| Formula | Space group | System | Method | Remark | Specific surface energy [J/m2] |
|---|---|---|---|---|---|
| rhombohedral FeCoSi₄ | R-3m, #166 | (11-20) slab, 5.6 Å thick film | MACE-MPA-0 (machine-learned potential) | - | 1.51 |
| TiPdAlAs | Pmn21 | (100) surface, 5.4 Å film | LDA | doubtful: it includes the strain energy of another functional's geometry | 1.48 |